Relaxed structures from a DFT study of an O vacancy near the interface of Al2O3 on Si(001)

They can include metastable forms and reference structures, such as a clean host or a free molecule. Learned potentials proposed many of the starting structures, and made any amorphous part.

A periodic cell (Al54H4O92Si104), relaxed in HSE06:
254
Lattice="10.8885 0 0 0 10.8885 0 0.0498 0.3116 31.9149" pbc="T T T"
O 9.493 1.447 0.141
O 4.045 7.045 0.177
Si 0.243 5.343 0.499
Si 6.05 10.415 0.494
Si 10.611 0.355 0.619
Si 8.326 2.518 0.579
Si 2.554 3.2 0.609
Si 5.138 5.902 0.591
Si 3.083 8.248 0.727
Si 7.768 8.761 0.712
Si 9.595 4.119 1.834
Si 1.395 6.974 1.819
Si 6.803 1.347 1.885
Si 1.36 1.556 1.852
Si 6.819 6.973 1.883
Si 4.071 4.325 1.975
Si 4.33 9.695 1.997
Si 9.494 9.694 1.982
Si 8.242 5.571 3.148
Si 2.819 0.196 3.171
Si 5.455 2.821 3.18
Si 0.017 8.287 3.213
Si 0.026 2.85 3.307
Si 2.692 5.647 3.317
Si 8.169 0.14 3.378
Si 5.543 8.282 3.39
Si 6.853 4.211 4.522
Si 1.421 9.689 4.526
Si 4.109 1.526 4.617
Si 9.554 6.931 4.591
Si 9.557 1.509 4.673
Si 1.369 4.239 4.655
Si 4.1 6.962 4.669
Si 6.864 9.651 4.74
Si 5.497 5.564 5.938
Si 0.067 0.13 5.95
Si 5.461 0.159 6.006
Si 2.752 2.876 5.985
Si 8.185 2.893 5.975
Si 0.015 5.6 5.996
Si 8.239 8.28 6.024
Si 2.743 8.35 5.971
Si 1.395 1.498 7.341
Si 4.135 4.231 7.321
Si 6.838 6.922 7.342
Si 1.395 6.975 7.338
Si 9.608 9.672 7.337
Si 6.839 1.524 7.351
Si 9.544 4.24 7.354
Si 4.098 9.682 7.358
Si 2.742 0.144 8.719
Si 8.232 0.149 8.684
Si 0.02 2.859 8.696
Si 5.475 2.89 8.701
Si 2.78 5.601 8.675
Si 8.2 5.593 8.722
Si 0.054 8.332 8.714
Si 5.477 8.307 8.692
Si 4.116 1.516 10.039
Si 1.401 4.237 10.024
Si 6.865 9.672 10.037
Si 9.562 1.506 10.095
Si 6.842 4.232 10.076
Si 4.131 6.944 10.074
Si 9.563 6.988 10.054
Si 1.388 9.68 10.104
Si 5.521 0.183 11.365
Si 2.74 2.856 11.387
Si 8.172 2.861 11.447
Si 0.045 5.619 11.368
Si 5.531 5.617 11.448
Si 2.759 8.299 11.428
Si 8.209 8.328 11.441
Si 0.023 0.144 11.483
Si 4.155 4.184 12.699
Si 9.54 4.298 12.709
Si 4.183 9.694 12.677
Si 1.399 1.527 12.815
Si 6.825 1.489 12.843
Si 1.377 6.938 12.788
Si 6.901 6.973 12.858
Si 9.516 9.687 12.86
Si 2.819 5.527 14.015
Si 10.837 2.949 14.064
Si 5.526 8.429 14.109
Si 2.856 11.001 14.064
Si 5.446 2.872 14.171
Si 8.277 5.581 14.229
Si 10.874 8.282 14.173
Si 8.146 0.155 14.282
Si 4.15 6.976 15.271
Si 1.434 4.202 15.369
Si 1.441 9.678 15.369
Si 9.494 1.666 15.53
Si 6.832 4.207 15.536
Si 4.096 1.485 15.565
Si 9.592 6.954 15.694
Si 6.764 9.692 15.724
Si 0.467 0.616 16.408
Si 2.151 2.297 16.572
Si 2.672 8.141 16.625
Si 5.695 5.912 16.653
Si 0.515 5.817 16.765
Si 7.967 8.113 17.041
Si 5.591 0.445 17.098
Si 7.948 2.74 17.051
O 1.567 7.027 17.166
O 6.845 6.922 17.304
O 6.96 1.396 17.517
H 0.165 0.331 17.841
H 4.918 5.356 17.777
O 3.584 8.717 17.815
O 2.17 2.369 18.239
O 0.434 5.056 18.218
O 8.503 8.765 18.415
O 8.265 3.355 18.488
O 5.193 0.395 18.74
Al 1.605 0.872 19.296
Al 1.057 3.643 19.256
O 1.491 10.051 19.314
Al 7.015 0.91 19.412
Al 3.723 8.286 19.474
O 8.774 0.621 19.608
O 2.495 4.679 19.616
O 0.339 2.07 19.706
O 5.42 7.624 19.652
Al 1.156 6.062 19.757
O 5.412 4.719 19.856
O 7.921 5.629 19.879
Al 8.641 9.651 19.947
O 2.241 7.489 20.022
Al 6.262 6.17 20.067
O 10.688 7.22 20.108
Al 7.616 3.792 20.157
O 6.568 2.308 20.334
O 6.904 10.191 20.338
Al 4.441 0.237 20.424
Al 0.85 8.793 20.369
O 2.89 1.074 20.525
Al 9.812 1.621 20.626
Al 3.898 4.437 20.595
O 0.27 4.697 20.585
Al 9.117 6.654 20.716
O 4.282 9.431 20.707
O 10.163 9.63 20.83
Al 6.02 8.743 20.985
O 8.083 8.131 21.113
O 9.065 3.156 21.17
O 4.131 3.051 21.66
O 6.147 6.618 21.822
O 5.207 0.754 21.951
O 10.572 0.926 22.044
O 3.409 5.495 22.028
Al 2.819 1.921 22.079
Al 5.848 2.522 22.095
O 6.93 4.077 22.064
O 1.373 9.202 22.135
Al 10.435 4.463 22.154
O 9.091 5.728 22.257
O 1.514 3.128 22.383
Al 10.639 10.033 22.541
O 6.236 9.161 22.747
Al 4.682 6.433 22.762
O 7.37 1.686 22.899
Al 8.216 8.48 22.915
Al 6.666 10.956 22.915
Al 8.308 3.147 22.964
Al 2.188 4.641 23.015
O 0.727 5.599 23.079
Al 7.234 5.615 23.125
O 4.025 7.934 23.238
O 10.005 8.333 23.233
O 2.08 0.943 23.348
O 8.371 10.257 23.273
Al 0.43 1.833 23.428
O 10.055 3.169 23.449
Al 2.458 8.69 23.376
O 5.331 2.749 24.016
O 5.515 5.568 24.005
Al 10.906 6.99 23.965
O 7.673 7.22 24.031
O 7.958 4.38 24.302
Al 5.007 9.178 24.262
O 10.776 10.869 24.284
O 3.027 4.079 24.434
O 5.766 10.834 24.513
O 1.504 7.803 24.578
O 3.251 9.761 24.577
Al 4.783 4.223 24.77
Al 9.118 10.666 24.843
Al 2.195 0.272 25.02
Al 5.078 1.419 25.115
O 0.853 2.232 25.369
O 10.233 6.174 25.361
O 3.377 1.499 25.528
Al 8.851 5.101 25.59
Al 7.381 7.773 25.722
O 5.66 8.281 25.669
O 8.412 9.359 25.807
O 8.831 1.253 25.93
Al 2.378 3.14 25.895
Al 1.958 8.295 26.256
Al 10.245 2.378 26.38
O 1.511 10.111 26.442
O 4.538 4.402 26.533
O 1.853 4.877 26.504
O 7.744 6.141 26.471
O 5.892 1.991 26.596
O 9.935 4.095 26.603
Al 0.297 5.604 26.881
O 3.422 7.361 26.861
O 0.716 7.405 27.14
Al 7.487 1.514 27.188
Al 3.321 5.596 27.203
Al 5.113 8.077 27.442
O 2.945 2.769 27.574
Al 8.239 9.642 27.576
Al 4.774 2.857 27.741
O 7.224 8.24 27.68
Al 0.549 10.77 27.818
O 10.795 1.566 27.872
O 9.979 9.717 27.998
O 7.154 10.924 28.095
Al 7.562 6.558 28.21
O 8.097 2.618 28.297
O 5.63 6.541 28.333
O 4.756 9.467 28.349
Al 10.677 8.077 28.483
O 0.437 5.274 28.738
O 9.339 6.998 28.654
O 4.463 1.381 28.892
Al 2.699 1.666 28.921
O 5.646 3.793 28.985
O 3.264 5.262 29.025
O 1.843 11.027 29.005
Al 5.49 10.801 29.115
O 7.964 5.207 29.312
Al 10.569 2.641 29.434
Al 7.358 3.575 29.523
Al 5.017 5.372 29.492
Al 9.726 5.477 29.63
O 1.549 2.81 29.72
Al 1.747 4.586 29.724
O 0.877 8.548 29.652
Al 1.48 9.927 30.406
O 5.853 10.868 30.817
O 5.556 5.551 31.093
O 10.319 6.099 31.146
O 7.553 3.226 31.187
O 0.301 10.954 31.151
H 8.256 8.687 31.251
H 3.407 2.915 31.419
O 2.758 9.559 31.454
O 1.612 4.696 31.635

A periodic cell (Al54H4O92Si104), relaxed in HSE06:
254
Lattice="10.8885 0 0 0 10.8885 0 0.0498 0.3116 31.9149" pbc="T T T"
O 9.768 1.783 0.129
O 1.35 4.199 0.136
O 3.994 7.122 0.123
Si 5.072 5.958 0.544
Si 5.98 10.451 0.513
Si 8.363 2.651 0.625
Si 0.19 5.295 0.619
Si 10.699 0.49 0.738
Si 2.989 8.282 0.712
Si 7.714 8.796 0.685
Si 2.516 3.191 0.764
Si 1.358 6.983 1.842
Si 6.83 1.377 1.85
Si 6.767 7.008 1.87
Si 9.476 9.735 1.912
Si 1.414 1.567 2.05
Si 9.52 4.211 1.982
Si 4.077 4.375 1.999
Si 4.271 9.701 2.003
Si 5.486 2.872 3.173
Si 8.158 5.644 3.224
Si 0.009 8.343 3.201
Si 2.833 0.169 3.282
Si 2.687 5.687 3.34
Si 8.181 0.179 3.361
Si 10.872 2.885 3.388
Si 5.504 8.303 3.39
Si 4.142 1.567 4.63
Si 6.823 4.243 4.578
Si 9.535 6.998 4.599
Si 1.398 9.692 4.583
Si 9.534 1.524 4.721
Si 1.368 4.28 4.681
Si 4.083 6.987 4.7
Si 6.856 9.678 4.716
Si 0.051 0.148 5.987
Si 5.477 0.189 6.012
Si 2.755 2.902 5.993
Si 8.167 2.919 6.009
Si 5.466 5.589 5.976
Si 10.89 5.646 6
Si 8.221 8.325 6.034
Si 2.728 8.359 6.01
Si 1.397 1.522 7.349
Si 6.835 1.544 7.38
Si 4.116 4.251 7.35
Si 9.543 4.271 7.36
Si 6.83 6.949 7.351
Si 1.382 6.99 7.367
Si 4.099 9.71 7.36
Si 9.591 9.694 7.364
Si 2.742 0.164 8.723
Si 8.225 0.172 8.709
Si 0.02 2.885 8.699
Si 5.464 2.907 8.717
Si 2.763 5.614 8.7
Si 8.194 5.616 8.727
Si 0.041 8.35 8.73
Si 5.471 8.33 8.699
Si 4.11 1.53 10.05
Si 1.393 4.248 10.042
Si 6.86 9.686 10.048
Si 9.565 1.527 10.101
Si 6.84 4.25 10.078
Si 4.127 6.961 10.078
Si 9.557 7.001 10.064
Si 1.388 9.697 10.105
Si 5.516 0.195 11.369
Si 2.736 2.865 11.395
Si 8.17 2.877 11.445
Si 0.037 5.631 11.376
Si 5.528 5.631 11.448
Si 2.755 8.312 11.428
Si 8.204 8.338 11.446
Si 0.025 0.158 11.484
Si 4.157 4.192 12.695
Si 9.536 4.306 12.71
Si 4.182 9.7 12.674
Si 1.401 1.533 12.818
Si 6.827 1.499 12.837
Si 1.377 6.947 12.785
Si 6.9 6.979 12.859
Si 9.52 9.694 12.854
Si 2.818 5.533 14.007
Si 10.838 2.955 14.056
Si 5.525 8.432 14.102
Si 2.858 11.004 14.061
Si 5.448 2.879 14.164
Si 8.273 5.584 14.227
Si 10.876 8.286 14.167
Si 8.149 0.16 14.268
Si 4.152 6.976 15.26
Si 1.439 4.201 15.357
Si 1.444 9.679 15.361
Si 9.499 1.666 15.511
Si 6.832 4.205 15.531
Si 4.106 1.484 15.551
Si 9.601 6.947 15.684
Si 6.773 9.691 15.705
Si 0.469 0.616 16.391
Si 2.159 2.292 16.551
Si 5.695 5.912 16.643
Si 2.674 8.139 16.613
Si 0.521 5.808 16.76
Si 7.96 2.733 17.031
Si 7.978 8.108 17.016
Si 5.609 0.44 17.074
O 1.567 7.026 17.141
O 6.851 6.923 17.27
O 6.98 1.386 17.489
H 0.161 0.328 17.82
H 4.918 5.364 17.77
O 3.595 8.706 17.797
O 2.183 2.357 18.211
O 0.453 5.04 18.205
O 8.525 8.758 18.38
O 8.293 3.344 18.461
O 5.217 0.375 18.706
Al 1.08 3.617 19.243
Al 1.619 0.844 19.272
O 1.484 10.025 19.282
Al 7.041 0.884 19.39
Al 3.735 8.253 19.453
O 8.796 0.597 19.589
O 2.515 4.657 19.601
O 5.43 7.591 19.624
O 0.357 2.043 19.676
O 5.421 4.685 19.826
Al 1.171 6.031 19.756
O 7.925 5.598 19.854
Al 8.651 9.626 19.922
O 2.251 7.462 19.993
Al 7.645 3.763 20.136
Al 6.265 6.135 20.056
O 10.696 7.184 20.088
O 6.595 2.284 20.304
Al 0.856 8.765 20.348
O 6.915 10.16 20.295
Al 4.469 0.209 20.388
O 2.928 1.057 20.459
Al 9.842 1.589 20.614
Al 3.915 4.407 20.585
O 0.296 4.656 20.574
Al 9.124 6.62 20.694
O 4.295 9.407 20.67
O 10.167 9.6 20.803
Al 6.028 8.719 20.953
O 9.077 3.116 21.143
O 8.074 8.091 21.069
O 4.165 3.014 21.631
O 6.133 6.569 21.801
O 5.245 0.721 21.908
O 10.625 0.904 22.018
Al 2.852 1.872 22.032
O 3.425 5.457 22.026
Al 5.876 2.485 22.062
O 6.951 4.034 22.055
Al 10.446 4.433 22.137
O 1.373 9.162 22.104
O 9.097 5.68 22.221
O 1.581 3.085 22.384
Al 10.648 10.01 22.51
O 6.212 9.127 22.716
Al 4.677 6.429 22.758
O 7.38 1.655 22.905
Al 8.22 8.416 22.872
Al 6.679 10.917 22.898
Al 8.348 3.102 22.96
Al 2.191 4.614 23.002
O 0.737 5.578 23.056
Al 7.237 5.553 23.097
O 3.996 7.925 23.232
O 10.004 8.272 23.169
O 8.354 10.188 23.221
O 2.197 0.817 23.25
O 10.096 3.149 23.407
Al 2.446 8.731 23.386
Al 0.464 1.786 23.459
Al 10.917 6.968 23.938
O 7.658 7.132 23.947
O 5.311 2.728 23.987
O 5.507 5.545 24.001
Al 4.991 9.168 24.237
O 10.737 10.794 24.226
O 7.986 4.336 24.308
O 2.989 4.168 24.502
O 5.765 10.814 24.489
O 1.489 7.806 24.571
O 3.253 9.752 24.631
Al 4.768 4.195 24.735
Al 9.123 10.459 24.811
Al 2.213 0.403 25.007
Al 5.141 1.411 25.107
O 1.123 2.022 25.169
O 10.273 6.132 25.35
Al 8.872 5.057 25.609
Al 7.394 7.683 25.625
O 5.698 8.275 25.62
O 3.492 1.528 25.66
O 8.584 9.006 25.672
Al 2.351 3.068 25.843
O 8.438 0.533 26.146
Al 1.994 8.382 26.203
O 7.736 6.119 26.45
O 1.523 10.157 26.375
O 4.535 4.358 26.512
O 5.907 2.028 26.602
O 1.822 4.851 26.727
O 3.469 7.412 26.766
O 9.843 4.282 26.881
Al 0.232 5.718 26.93
Al 3.416 5.684 27.074
Al 7.399 1.399 27.227
O 0.775 7.49 27.209
Al 8.218 9.798 27.3
Al 5.212 8.131 27.41
O 7.22 8.325 27.626
Al 0.462 10.914 27.581
O 10.833 1.641 27.671
O 2.805 2.857 27.686
Al 4.752 2.863 27.715
O 9.959 9.809 27.868
Al 9.82 2.96 28.07
O 8.064 2.654 28.229
Al 7.598 6.631 28.159
O 5.684 6.558 28.302
O 7.071 10.911 28.256
Al 10.629 8.255 28.443
O 4.701 9.435 28.378
O 9.367 7.076 28.601
Al 1.876 4.2 28.715
O 4.425 1.359 28.81
O 0.388 5.182 28.759
O 3.32 5.265 28.847
Al 2.677 1.548 28.923
O 1.739 10.968 28.914
O 5.652 3.795 28.979
Al 5.462 10.763 29.133
O 8.067 5.226 29.266
Al 4.996 5.405 29.436
Al 7.337 3.655 29.527
Al 9.791 5.689 29.645
O 1.671 2.755 29.839
O 0.485 8.647 29.897
Al 10.853 2.272 30.324
Al 1.326 10.015 30.374
O 5.698 10.917 30.859
O 0.391 0.544 31.076
O 5.512 5.594 31.052
O 7.674 3.271 31.156
H 8.186 8.722 31.221
O 10.24 6 31.256
O 2.532 9.628 31.507
H 3.336 2.862 31.583
